GeAl2O4 (#40), neutral vacancy on the Ge sublattice (VGe), 42-atom cell
functional: DD-r2SCANH
remark: doubtful
calculated maximum gap around the Fermi energy: 3.513 eV

chalcopyrite AgGaS2
functional: HSE06
a-axis lattice constant: 5.765 Å
lattice parameter c: 10.46 Å
crystallographic density D_x: 4.619 g cm⁻³
average nearest-neighbor distance ⟨d_NN⟩: 2.359 Å
mean nearest-neighbour (NN) distance of sulfur for a coordination number of 4: 2.429 Å
observed: a = 5.755 Å, density 4.701 g/cm³ (tetragonal, single crystal)